Computed values

Crystal & Space group & Functional & Remark & Result & experiment \\
\hline
ZnAl2GeN4 & I-42m & HSE06 & - & theoretical least direct gap 4.20 eV & - \\
beta-SnF2 & P212121 & HSE06 & - & theoretical least direct gap 4.87 eV; theoretical band gap with spin-orbit coupling 4.15 eV & - \\
γ-Ca2SiO4 & Pnma & HSE06 & - & theoretical least direct gap 6.10 eV & - \\
PbTiO4 (lead titanium oxide) & I4_1/a & HSE06 & - & theoretical least direct gap 2.94 eV & - \\
PtSc7W12O48 (platinum scandium tungsten oxide) & P1 & HSE06 & - & theoretical least direct gap 2.76 eV & - \\
NaGaTe2 (sodium gallium telluride) & I4/mcm & HSE06 & - & theoretical least direct gap 1.04 eV & - \\
Mn3TeO6 & R-3 & HSE06 & - & theoretical least direct gap 2.69 eV; density 5.33 g/cm³; energy above competing phases 17 meV/atom & density = 5.19 g/cm³ (Mg3TeO6 type, pycnometry) \\
CuGeAsTe & I212121 & HSE06 & - & theoretical least direct gap 0.47 eV; density 5.75 g/cm³; energy above competing phases 39 meV/atom & - \\
Sc2Te5O13 & P-1 & HSE06 & - & theoretical least direct gap 4.27 eV; theoretical band gap with spin-orbit coupling 4.05 eV & - \\
RbAlO2 (rubidium aluminum oxide) & I-42d & r²SCAN & - & theoretical least direct gap 4.75 eV & - \\
AgPdZr2F11 (silver palladium zirconium fluoride) & C2/m & HSE06 & - & theoretical least direct gap 3.16 eV & - \\
CaI2 (calcium iodide) & P-3m1 & HSE06+D3 & - & theoretical least direct gap 5.24 eV; theoretical band gap with spin-orbit coupling 4.06 eV; density 4.27 g/cm³; energy above competing phases -694 meV/atom & band gap = 6.0 eV, density = 3.96 g/cm³ (hexagonal) \\
Ca3Fe2Si4O14 & C2/c & r2SCAN+U & - & theoretical least direct gap 2.27 eV & - \\
CuAu-ordered InAlAs2 & P-4m2 & HSE06 & - & theoretical least direct gap 1.46 eV; density 4.75 g/cm³; energy above competing phases 14 meV/atom & - \\
Na2ZrTe3 & C2/m & HSE06 & - & theoretical least direct gap 1.51 eV; theoretical band gap with spin-orbit coupling 1.00 eV & - \\
Ba2CrO4 (barium chromium oxide) & P2_1/c & HSE06 & - & theoretical least direct gap 3.36 eV; density 5.41 g/cm³; energy above competing phases -37 meV/atom & - \\
CaC2-type BaO2 & - & r²SCAN & - & theoretical least direct gap 2.69 eV & - \\
defect chalcopyrite ZnAl2Te4 & - & HSE06 & - & theoretical least direct gap 2.57 eV & - \\
calcium ferrite-type MgAl2O4 & - & HSE06 & - & theoretical least direct gap 7.18 eV & - \\
Cu2HgSiSeS3 & Pmn2_1 & HSE06 & - & theoretical least direct gap 1.50 eV; theoretical band gap with spin-orbit coupling 1.50 eV & - \\
CuHg2GaS4 (copper mercury gallium sulfide) & I-4 & HSE06 & - & theoretical least direct gap 1.02 eV; theoretical band gap with spin-orbit coupling 1.01 eV; density 6.21 g/cm³; energy above competing phases 7 meV/atom & - \\
ZrVO4 (zirconium vanadium oxide) & P2/c & HSE06 & - & theoretical least direct gap 3.00 eV; density 5.55 g/cm³; energy above competing phases 15 meV/atom & - \\
Zn3BeS4 (zinc beryllium sulfide) & R3m & HSE06 & - & theoretical least direct gap 3.83 eV & - \\
SmBi3O6 (samarium bismuth oxide) & Ia-3 & HSE06 & 4f levels left out & theoretical least direct gap 3.73 eV; theoretical band gap with spin-orbit coupling 3.28 eV & - \\
AgCuZnGeTe4 & I-4 & HSE06 & - & theoretical least direct gap 0.95 eV & - \\
BiIn2Se4I & Pnma & HSE06 & - & theoretical least direct gap 2.19 eV; theoretical band gap with spin-orbit coupling 1.75 eV & - \\
Al7Ge8SbO28 & P1 & HSE06 & - & theoretical least direct gap 4.83 eV; theoretical band gap with spin-orbit coupling 4.63 eV; density 4.32 g/cm³; energy above competing phases 48 meV/atom & - \\
wollastonite (CaSiO3) & P-1 & HSE06 & - & theoretical least direct gap 6.83 eV & - \\
Ca2TeS & I-42d & HSE06 & - & theoretical least direct gap 3.41 eV; theoretical band gap with spin-orbit coupling 3.08 eV & - \\
In4GeSe4 & Pa-3 & HSE06+D3 & - & theoretical least direct gap 1.62 eV; theoretical band gap with spin-orbit coupling 1.50 eV; density 5.91 g/cm³; energy above competing phases 7 meV/atom & - \\
TiGe2O6 & C2/c & HSE06 & - & theoretical least direct gap 5.21 eV & - \\
CaZn2P2 (calcium zinc phosphide) & P-3m1 & HSE06 & - & theoretical least direct gap 1.95 eV & - \\